When C16H12FeO2Se [P-1] is calculated with r²SCAN+rVV10, the hole mass (at 13° from [111]) is 2.0 m_e and the hole mass (at 27° from [1−1−1]) is 31 m_e.
When BaCoIO6 [P312] is calculated with r2SCAN, the hole mass (in the ab plane) is 14 m_e and the hole mass (along c) is 14 m_e.
We ran r²SCAN+rVV10 on PdPtCl6 [C2/m] and found that its hole mass (at 2° from c) is 0.81 m_e and its hole mass (at 2° from the normal to the bc plane) is 1.3 m_e.
We ran r2SCAN on Ca2YBiO6 [R-3] and found that its hole mass (in the ab plane) is 2.2 m_e and its hole mass (along c) is 3.5 m_e.
When C14H14N2O4S [P-1] is calculated with r²SCAN+rVV10, the hole mass (at 5° from a) is 2.3 m_e, the hole mass (at 20° from c) is 9.8 m_e and the hole mass (at 16° from the normal to the ac plane) is 17 m_e.
We ran r²SCAN+rVV10 on AcOI [P4/nmm] and found that its hole mass (in the ab plane) is 1.6 m_e and its hole mass (along c) is 1.4 m_e.
We ran r²SCAN+rVV10 on NaCa2PbCl8 [P2/m] and found that its hole mass (along [10−1]) is 3.8 m_e, its hole mass (along b) is 6.5 m_e and its hole mass (at 2° from [101]) is 11 m_e.
We ran r2SCAN on Sr4HgF10 [I4/m] and found that its hole mass (in the ab plane) is 14 m_e and its hole mass (along c) is 2.8 m_e.
When RbGa(SeO3)(SeO4) [R-3m] is calculated with r2SCAN, the hole mass (in the ab plane) is 1.8 m_e.
We ran r2SCAN on NaCu2PSe4 [I-42m] and found that its hole mass (in the ab plane) is 1.1 m_e and its hole mass (along c) is 0.61 m_e.
When C12H11NO2S [P-1] is calculated with r²SCAN+rVV10, the hole mass (at 22° from [101]) is 2.4 m_e, the hole mass (at 12° from b) is 12 m_e and the hole mass (at 13° from [10−1]) is 26 m_e.
When LiCrGeS3 [P21/m] is calculated with r²SCAN+rVV10, the hole mass (along b) is 0.58 m_e, the hole mass (along a) is 2.5 m_e and the hole mass (normal to the ab plane) is 12 m_e.
When NiP2O7 [P-1] is calculated with r²SCAN+U, the hole mass (at 2° from [011]) is 4.3 m_e, the hole mass (at 3° from the normal to the bc plane) is 9.7 m_e and the hole mass (at 7° from [01−1]) is 30 m_e.
We ran r²SCAN+rVV10 on Ba2TeS [R3m] and found that its hole mass (in the ab plane) is 1.3 m_e and its hole mass (along c) is 14 m_e.
When CH4CsN3 [Pnma] is calculated with r²SCAN+rVV10, the hole mass (along a) is 1.7 m_e, the hole mass (along c) is 3.1 m_e and the hole mass (along b) is 5.0 m_e.
We ran r²SCAN+rVV10 on K3Ca2UTe6 [C2/m] and found that its hole mass (at 2° from a) is 1.8 m_e, its hole mass (along b) is 6.9 m_e and its hole mass (at 2° from the normal to the ab plane) is 12 m_e.
When CsKMgCl4 [P21/m] is calculated with r²SCAN+rVV10, the hole mass (along b) is 0.83 m_e and the hole mass (at 4° from a) is 13 m_e.
When Rb2Mg2S3 [C2/m] is calculated with r²SCAN+rVV10, the hole mass (along b) is 0.74 m_e, the hole mass (normal to the bc plane) is 15 m_e and the hole mass (along c) is 24 m_e.
When PS5Cl [P1] is calculated with r²SCAN+rVV10, the hole mass (at 12° from c) is 1.1 m_e, the hole mass (at 22° from [111]) is 2.9 m_e and the hole mass (at 11° from [1−10]) is 9.2 m_e.
When NaAg4F5 [I4/m] is calculated with r2SCAN, the hole mass (in the ab plane) is 15 m_e and the hole mass (along c) is 5.6 m_e.
We ran r²SCAN+rVV10 on C14H12F12I2N2 [P-1] and found that its hole mass (along b) is 3.3 m_e.
We ran r²SCAN+rVV10 on InSeBr [C2/m] and found that its hole mass (at 28° from the normal to the ab plane) is 0.34 m_e and its hole mass (along b) is 3.3 m_e.
We ran r2SCAN on CeYCu2O2Te2 [P4mm] and found that its hole mass (in the ab plane) is 31 m_e.
We ran r2SCAN on Fr2KGa3F12 [R-3m] and found that its hole mass (in the ab plane) is 18 m_e and its hole mass (along c) is 43 m_e.